First-principles data

amorphous InGaZnO4 of low density (4.75 g/cm³), O atom (neighbours Ga at 1.82 Å (which has 3 O), Zn at 1.94 Å (4 O), In at 2.07 Å (5 O); 2.84 Å from the defect) at an O vacancy (charge 0; the missing O was bonded to 2 In and 1 Ga; nearest metals In at 1.7 Å, Ga at 1.7 Å, In at 1.8 Å, Zn at 3.4 Å and In at 3.8 Å); r2SCAN (remark: such values missed their lab check; a learned potential made the glass); quadrupole coupling C_Q of ¹⁷O: 4.78 MHz; field-gradient asymmetry η: 0.81